Calculated properties

Crystal; System; Method; Remark; Calculated mean energy of the majority-spin N p level in the gap (above the valence band edge) [eV]; Calculated bottom of the majority-spin N p level in the gap (above the valence band edge) [eV]; Calculated top of the majority-spin N p level in the gap (above the valence band edge) [eV]; in-gap N p-level filling (majority spin) [%]; Share on N of the majority-spin N p level in the gap [%]
zinc-blende SiC (3C, F-43m) with 3.7% N substitution on the Si sublattice (1.8×10²¹ dopants/cm³); regular array of uncharged dopant atoms, r2SCAN-optimized cell of the undoped host, site point group 3m, spin-orbit effects omitted; TASK on r2SCAN geometries; "not checked against measurements; the valence band edge is ill-defined"; 1.10; 0.65; 1.43; 100; 35
nitrogen-doped diamond (Fd-3m, 0.781% of C sites substituted, 1.4×10²¹ cm⁻³); regular array of uncharged dopant atoms, r2SCAN-optimized cell of the undoped host, site point group 3m, spin-orbit effects omitted; r²SCAN; not checked against measurements; 2.28; 2.02; 2.44; 100; 27